## one B atom on free-standing monolayer 1H-WSe2 with two Se vacancies, one in each face and as close as they can be
HSE06-D3(BJ) on r2SCAN+rVV10 geometries results
remark: r2SCAN+rVV10 missed the one such barrier measured; bonds of the sheet break open; partly strain, at r2SCAN+rVV10's lattice constant
E(TS) − E(sheet) − E(free atom) for passage through the sheet: -5.53 eV
energy relative to an adatom on the pristine sheet, at the transition state for passing through: -3.45 eV

## one O atom on a free-standing graphene sheet bearing a Stone–Wales defect
HSE06-D3(BJ) on r2SCAN+rVV10 geometries results
remark: r2SCAN+rVV10 missed the one such barrier measured; bonds of the sheet break open; partly strain, at r2SCAN+rVV10's lattice constant
E(TS) − E(sheet) − E(free atom) for passage through the sheet: -0.98 eV
energy at the through-sheet transition state with respect to half an O2 molecule: 1.70 eV
energy relative to an adatom on the pristine sheet, at the transition state for passing through: 0.62 eV

## Pt adatom on free-standing single-layer 1H-MoS2 under 2% biaxial tensile strain, with one S vacancy in the top face and one in the bottom face as close as possible
r2SCAN+rVV10 results
remark: this method missed its lab check; the top is a crossing of two electronic states
saddle-point energy for passing through, measured from the free-atom limit: -4.37 eV
transition-state energy for passing through the sheet, relative to bulk Pt: 1.74 eV
transition-state energy for passing through the sheet, relative to an adatom on the pristine sheet: -1.11 eV

## one Nb atom on free-standing monolayer 1H-MoS2 with Nb in place of one Mo
rev-vdW-DF2 on r2SCAN+rVV10 geometries results
remark: the same calculation in r2SCAN+rVV10 missed its lab check
saddle-point energy for passing through, measured from the free-atom limit: -1.86 eV
transition-state energy for passing through the sheet, relative to an adatom on the pristine sheet: 1.11 eV

## one Re adatom on free-standing monolayer h-BN with a Stone-Wales defect
rev-vdW-DF2 on r2SCAN+rVV10 geometries results
remark: the same calculation in r2SCAN+rVV10 missed its lab check
saddle-point energy for passing through, measured from the free-atom limit: -0.04 eV
transition-state energy for passing through the sheet, relative to an adatom on the pristine sheet: 0.15 eV

## lone vanadium atom on a free-standing one-layer 1T-TiS2 membrane with one missing S atom in the top face
HSE06+rVV10 on r2SCAN+rVV10 geometries results
remark: the same calculation in r2SCAN+rVV10 missed its lab check
saddle-point energy for passing through, measured from the free-atom limit: -2.25 eV
transition-state energy for passing through the sheet, relative to an adatom on the pristine sheet: 1.82 eV

## one F atom on free-standing graphene with a six-atom hole (one ring)
r2SCAN+rVV10 results
remark: not checked against measurements; roughly relaxed, and needn't be a minimum or a saddle
total energy referenced to the isolated atom, held at the widest channel's constriction: -1.19 eV

## one Nb atom on a substrate-free 1H-MoTe2 single layer with an isolated Te vacancy in the upper atomic plane of Te
rev-vdW-DF2 on r2SCAN+rVV10 geometries results
remark: the same calculation in r2SCAN+rVV10 missed its lab check; the top is a crossing of two electronic states
saddle-point energy for passing through, measured from the free-atom limit: -2.09 eV
transition-state energy for passing through the sheet, relative to an adatom on the pristine sheet: 0.31 eV

## Pt adatom on freestanding pristine 1H-WSe2 monolayer, biaxially stretched by 2%
RPBE on r2SCAN+rVV10 geometries results
remark: the same calculation in r2SCAN+rVV10 missed its lab check; the top is a crossing of two electronic states
saddle-point energy for passing through, measured from the free-atom limit: 0.20 eV

## single cesium adatom on suspended monolayer GaSe without defects
rev-vdW-DF2 on r2SCAN+rVV10 geometries results
remark: the same calculation in r2SCAN+rVV10 missed its lab check; may not be converged
saddle-point energy for passing through, measured from the free-atom limit: 3.03 eV

## one Zn atom on free-standing monolayer 1H-MoTe2 with two Te vacancies, one in each face and as close as they can be
rev-vdW-DF2 on r2SCAN+rVV10 geometries results
remark: the same calculation in r2SCAN+rVV10 missed its lab check; the path didn't fully converge; may not be converged
saddle-point energy for passing through, measured from the free-atom limit: 0.21 eV
transition-state energy for passing through the sheet, relative to an adatom on the pristine sheet: 0.35 eV

## single Si atom on a pristine freestanding 1H-WS2 monolayer
rev-vdW-DF2 on r2SCAN+rVV10 geometries results
remark: r2SCAN+rVV10 missed the one such barrier measured; bonds of the sheet break open; partly strain, at r2SCAN+rVV10's lattice constant
E(TS) − E(sheet) − E(free atom) for passage through the sheet: 1.95 eV

## one Re atom on a substrate-free 1T-PtS2 single layer with an isolated S vacancy in the upper atomic plane of S
r2SCAN+rVV10 results
remark: this method missed its lab check; the saddle is unconfirmed
saddle-point energy for passing through, measured from the free-atom limit: -1.18 eV
transition-state energy for passing through the sheet, relative to bulk Re: 6.78 eV

## one H atom on free-standing monolayer h-BN with a single B vacancy
rev-vdW-DF2 on r2SCAN+rVV10 geometries results
remark: r2SCAN+rVV10 missed the one such barrier measured; the top is no saddle, but the path's highest minimum; partly strain, at r2SCAN+rVV10's lattice constant
E(TS) − E(sheet) − E(free atom) for passage through the sheet: -5.09 eV
energy at the through-sheet transition state with respect to half a H2 molecule: -2.67 eV
energy relative to an adatom on the pristine sheet, at the transition state for passing through: -5.02 eV

## one Br guest atom on suspended monolayer graphene with a V2 vacancy in which the 4 rim carbons are replaced by O
rev-vdW-DF2 on r2SCAN+rVV10 geometries results
remark: r2SCAN+rVV10 missed the one such barrier measured; bonds of the sheet break open; partly strain, at r2SCAN+rVV10's lattice constant
E(TS) − E(sheet) − E(free atom) for passage through the sheet: 1.75 eV
energy at the through-sheet transition state with respect to half a Br2 molecule: 2.99 eV
energy relative to an adatom on the pristine sheet, at the transition state for passing through: 2.62 eV